Simulation summary

- In vacancy close to the interface between HfO2 and the In-terminated InAs(001) surface, 3.5 Å into the InAs from interface 2, the lower cation-terminated (001) face of InAs against HfO2, at a site bonded to 4 As: TASK (remark: one site in one model; one charge is only metastable; not converged with the cell's size; the same calculation in HSE06 missed its lab check) Fermi level position above the InAs VBM where the stable charge state changes between 0 and -1 -0.08 eV, Fermi level position above the InAs VBM where the stable charge state changes between -1 and -2 0.69 eV